## Al2Ga2Sc3N7 in R3m, under uniaxial strain of +1.2% in the [11-20] direction
PBEsol results
remark: doubtful: the result may have an error that comes from the set-up or the analysis
conduction-band effective mass: 0.38 m0

## NbLi3S2Se2 in Cmm2, +1.6% biaxial (100) strain at constant perpendicular cell length
SCAN results
conduction-band effective mass: 1.81 m0

## ordered Ag2CdSi0.5Ge0.5Se2Te2 in C2
r2SCAN results
conduction-band effective mass: 0.10 m0

## C6N6O3 in P2_1, at 4 GPa
r2SCAN+D4 results
conduction-band effective mass: 2.13 m0

## SnMgCl6 in P312
PBEsol results
conduction-band effective mass: 0.36 m0

## VCu3S3Te in R3m
r2SCAN results
conduction-band effective mass: 1.69 m0

## ordered Sn0.5GeSi1.5N4 in Cc
r2SCAN results
conduction-band effective mass: 0.36 m0

## FeGeO2 in Cm
r2SCAN+rVV10 results
conduction-band effective mass: 4.59 m0

## Al7As4Sb3 in R3
HSE06 results
conduction-band effective mass: 0.32 m0

## TaCu3S3Te in R3m, under uniaxial strain of +1% in the [1-100] direction
r2SCAN results
remark: doubtful
conduction-band effective mass: 1.14 m0

## CClN in I4mm
rVV10 results
conduction-band effective mass: 0.89 m0

## Na2InGaTe4 in I-42m
SCAN+rVV10 results
conduction-band effective mass: 0.14 m0

## TaLaBa2O6 in R-3, at 6 GPa
rSCAN results
conduction-band effective mass: 0.85 m0

## BaPdS2 in Cmcm, -2% biaxial strain in the (001) plane
PBEsol results
conduction-band effective mass: 0.53 m0

## C6H11NS5 in P1
LDA results
remark: doubtful
conduction-band effective mass: 3.63 m0

## ordered PbS0.4Se0.2Te0.4 in I4mm, (110) in-plane biaxial strain of +1.6%
BLYP results
conduction-band effective mass: 1.49 m0